Simulation summary

| crystal | symmetry | case | functional | remark | result |
|---|---|---|---|---|---|
| Rh$_{4}$CuAl$_{3}$ | R$\bar{3}$m, No. 166 | - | r²SCAN | - | electronic density of states near the Fermi level (within about 0.4 eV) 0.355 states/eV per atom |
| Ag$_{3}$RhPt$_{5}$ | Fmm2, No. 42 | - | LDA (VWN) | - | electronic density of states near the Fermi level (within about 0.4 eV) 1.236 states/eV per atom |
| Zr$_{2}$Ta$_{2}$AlC$_{3}$ | P3m1, No. 156 | neutral Al$_{\mathrm{Ta}}$ (site 4 of 4), cell size N$_{atoms}$ = 48 | OFR2 | - | electronic density of states near the Fermi level (within about 0.4 eV) 0.369 states/eV per atom |
| B2 NiMn | Pm$\bar{3}$m, No. 221 | W$_{\mathrm{Mn}}$, 6.25% W doping | r²SCAN | - | electronic density of states near the Fermi level (within about 0.4 eV) 0.585 states/eV per atom; electron spin polarization in an energy window around E$_{F}$ -47.95 %; total spin moment per cell 72.61 μ_B; highest spin moment of any atom 3.882 μ_B |
| Ca$_{2}$RhPdSn$_{4}$ | Amm2, No. 38 | neutral Rh$_{\mathrm{Sn}}$ (next to 5 Ca, 2 Pd, 1 Rh and 4 Sn), cell size N$_{atoms}$ = 32 | HSEsol | - | electronic density of states near the Fermi level (within about 0.4 eV) 0.338 states/eV per atom |
| CuVO$_{3}$ | Im$\bar{3}$, No. 204 | - | GGA-PBEsol | doubtful: the average over energy may be far from the value at the Fermi level itself, and can even change the other way | electronic density of states near the Fermi level (within about 0.4 eV) 0.542 states/eV per atom |
| PtPd$_{2}$Ag$_{3}$ | P$\bar{3}$m1, No. 164 | Cu$_{\mathrm{Pd}}$ (next to 6 Ag and 6 Pd), 25% Cu doping | r²SCAN | doubtful | electronic density of states near the Fermi level (within about 0.4 eV) 0.442 states/eV per atom |
| TiIr$_{2}$Cu | P4/mmm, No. 123 | neutral Va$_{\mathrm{Ir}}$, cell size N$_{atoms}$ = 32 | HSE | - | electronic density of states near the Fermi level (within about 0.4 eV) 0.541 states/eV per atom |